First-principles data

[HSE06+D3] ordered WTe0.5Se1.5 in #187: E_f = -0.43 eV per atom
[HSE06 with spin-orbit coupling where it matters, over all directions] CaGa2P2 in #166: effective mass of electrons = 0.34 m₀
[r²SCAN] MnRuSn in #129: net spin moment = 0.00 μB/atom
[r²SCAN+U+rVV10] Mg2TiCl6 in #58, temperature: 300, grain: 20 (remark: without scattering by spins): r2SCAN+U Boltzmann-transport lattice thermal conductivity κl along the highest-κ direction at 300 K = 4.08 W/(m·K), average lattice thermal conductivity of the isotopically pure crystal at 300 K (BTE, r2SCAN+U) = 3.62 W/(m·K), BTE-calculated LTC along the a axis at 300 K using r2SCAN+U = 3.02 W/(m·K), lattice thermal conductivity along the b axis at 300 K (BTE, r2SCAN+U) = 3.48 W/(m·K), κph ∥ c (300 K, BTE, r2SCAN with Hubbard U) = 4.08 W/(m·K)